OsSbS (Pbca) was studied in r2SCAN+rVV10, where its net magnetic moment equals 0.00 μB per atom.